First-principles data

ordered Hf$_{0.5}$Zr$_{0.5}$O$_2$ [Pc], H–vacancy defect pair (H$_{\mathrm{i}}$–V$_{\mathrm{O}}$), on the O site with 2 Hf + 1 Zr neighbours at a mean 2.11 Å, net spin 0 μB at charge +3 and 1 μB at charge +2; DD-r2SCAN (remark: one charge is never the lowest (negative U); the pair isn't bound at some charges; the host also self-traps holes; such values missed their lab check); vertical emission energy for radiative hole capture at charge state +2: 2.84 eV; vertical photoionization energy for hole emission from charge state +3: 5.29 eV
Pd adatom on Mg(0001); r2SCAN+rVV10; nearest Mg neighbor distance at the minimum-energy binding site: 2.46 Å; adatom z coordinate at its ground-state site, with the clean surface's topmost atom at z = 0: 1.48 Å; absolute value of the Hirshfeld-projected spin moment on the adatom, most stable site: 0.00 Bohr magnetons
reaction Ni(CH3N(CH3)CH2CHN(CH3)CH3)* → Ni* + CH3N(CH3)CH2CHN(CH3)CH3* on Ni/Si-terminated NiSi(010) (axes b < a < c); harmonic transition-state theory on optB88-vdW//rev-vdW-DF2 (remark: the same calculation in rev-vdW-DF2 missed its lab check on barriers); log10 of the forward rate coefficient in s⁻¹ at 200 °C: 5.7; log10 of the forward rate coefficient in s⁻¹ at 300 °C: 7.3; log10 of the forward rate coefficient in s⁻¹ at 400 °C: 8.3; log10 k$_b$ (s⁻¹ per site, unit coverages) at 300 °C: 8.1
solution-phase oxidation of the Ge-Ge linkage of Ge(OH)$_3$-GeH$_3$ (a molecular cluster representing germanium) by H$_2$O$_2$ together with F⁻ in water, 3 further explicit waters, etchant at 1 mol/L, its parts already together, multistep oxidation; r2SCAN-D4/SMD//B3LYP-D4 (remark: this method missed its lab check; ωB97M-V's barriers for Ge and SiGe are far above those from measured etch rates); ΔG‡ at 25 °C (maximum rise in G from the reactants or any prior minimum): 60.8 kJ mol⁻¹; log₁₀(k$_{TST}$/s⁻¹) per bond (25 °C, [preassociated etchant] = 1 M): 2.1